With DFT-r2SCAN, we obtain for CaHfRh4Si4 (P4/mmm) a volume per atom of 16 Å^3/atom. Calculations on TlSn2Te3 (P-3m1) with DFT-r2SCAN yield a shear modulus μ of 14 GPa and a Young modulus of 36 GPa. With HSE06+D3, we obtain for PbBi2Te4 (R-3m) a net magnetic moment μ of 0.0 μB per atom. Calculations on a NiIrF6(01-12) slab (R-3) (slab: large) with DFT-r2SCAN yield a S adsorption energy (r2SCAN) of -0.027 eV. Calculations on Gd2PdAl3 (P6_3/mmc) with DFT-r2SCAN yield a net magnetic moment μ of 2.6 μB per atom. Calculations on the (10-11) surface of CaGe2 (P63mc) with DFT-r2SCAN yield a specific surface energy of 0.8 J m-2. Calculations on LaAu2 (Imma) with DFT-PBEsol yield a net magnetic moment μ of 0.0 μB per atom. With DFT-HSE06, we obtain for La8CuGa7O24 (P-1) a crystallographic density Dx of 7.21 g cm⁻³ and an energy above the convex hull of competing phases of 30 meV per atom. With DFT-r2SCAN, we obtain for Ag2InAlSeS3 (P1) a volume per atom of 24 Å^3/atom. With r2SCAN+rVV10, we obtain for a Cs3PdBr5(210) slab (P4/mbm) a specific surface energy of 0.2 J m-2. Calculations on Cu7Ge (Fm-3m) with DFT-r2SCAN yield a crystallographic density Dx of 9.05 g cm⁻³, an energy above the convex hull of competing phases of 11 meV per atom, a cohesive energy (E_coh) of 3.88 eV per atom and a N(EF) of 0.23 per eV per atom. With DFT-r2SCAN, we obtain for La6Mg23Sb (Fm-3m) a shear modulus μ of 23 GPa and a Young modulus of 58 GPa. With DFT-r2SCAN, we obtain for Gd7Sc8OsO16 (R3m) (remark: the magnetic order is undecided) a net magnetic moment μ of 0.0 μB per atom. Calculations on Sr3Cu2Sc2O5S2 (I4/mmm) with DFT-r2SCAN yield a r2SCAN electronic dielectric constant of 5.09. Calculations on WGe63 (P-43m) with DFT-r2SCAN yield a crystallographic density Dx of 5.39 g cm⁻³, an energy above the convex hull of competing phases of 53 meV per atom, a cohesive energy (E_coh) of 3.89 eV per atom and a N(EF) of 0.00 per eV per atom. With DFT-HSE06, we obtain for ZnC2O4 (P2_1/c) a computed band gap of 5.2 eV. With r2SCAN+rVV10, we obtain for LiBeSb (P63mc) (remark: another defect is cheaper) a minimum swap energy ΔE_swap over pairs of unlike atoms of 1.69 eV. Calculations on Y2Co2Al (Immm) with DFT-r2SCAN (remark: the magnetic order is undecided) yield a net magnetic moment μ of 0.5 μB per atom. With DFT-r2SCAN, we obtain for Fe_i in Ru2Ge3 (P-4c2) a Fe–host binding energy for a single guest atom of -2.18 eV, a partial atomic volume of a single added Fe atom of 11.0 Å3 and a net cell magnetic moment change ΔM for one added Fe atom of 2 Bohr magnetons. Calculations on the (012) surface of Cs2AgTaSe4 (Fddd) with DFT-r2SCAN yield a specific surface energy of 0.2 J m-2. With DFT-r2SCAN, we obtain for BiAuO2 (P21/m) (remark: without LO-TO splitting) a highest Γ-point phonon frequency of 611 cm-1. With derived from HSE06, and from the study of doping limits (r2SCAN, against HSE06's band edges), we obtain for brownmillerite Sr2In2O5 an energy difference between the n-type and p-type doping limits of 2.60 eV. Calculations on Hf3Si2 (P4/mbm) with DFT-r2SCAN yield an elongation of the equilibrium morphology of 1, a degree of flatness of the equilibrium particle shape of 1.02, a fractional area of the dominant set of symmetry-equivalent faces on the Wulff polyhedron of 42 %, a mean specific surface energy of the Wulff polyhedron of 2.19 J m-2, a ΔEf (5 nm particle) of -0.539 eV per atom and a sphericity of the equilibrium crystal shape of 0.96. With DFT-r2SCAN, we obtain for Cs2Mo9Te10 (R-3) a net magnetic moment μ of 0.0 μB per atom.